Crystal  Space group  Case  Theory  Calculated smallest direct gap [eV]
InAl2As3  #44  under uniaxial strain of +2% in the [001] direction  GW (G0W0@PBE)  1.810
scheelite zirconium germanate  -  -0.5% (001) biaxial strain  HSEsol  5.910